First-principles data

| formula | symmetry | theory | result |
|---|---|---|---|
| ZnMoF5 | I-4 | r²SCAN+U | magnetic moment per atom 0.00 μB per atom |
| Pd3Ni3Si2B | P-62m, no. 189 | DFT (r2SCAN) | ΔEf -0.45 eV/atom |
| RuInO4 | P2/c, no. 13 | hybrid DFT (HSE06) | calculated VBM–CBM gap 2.21 eV |
| VRu2O4F2 | Cmmm, no. 65 | r²SCAN+U | crystallographic density Dx 5.98 g cm⁻³; decomposition energy ΔEd (compound minus competing phases) 104 meV atom⁻¹; D(EF) 0.26 per eV per atom |
| WTiMn2O6 | P1, no. 1 | r²SCAN+U | ΔEf -2.38 eV/atom |
| V6Al7LaO18(5-3-22) | R-3, no. 148 | DFT (r2SCAN) | surface energy per unit area 1.15 J/m2 |
| BaIrTe3 | Pc | DFT (r2SCAN) | crystallographic density Dx 6.94 g cm⁻³; decomposition energy ΔEd (compound minus competing phases) 113 meV atom⁻¹; atomisation energy per atom 4.14 eV/atom; D(EF) 0.12 per eV per atom |
| Y3ScO6 | Ia-3 | DFT (r2SCAN) | ΔEf -3.84 eV/atom |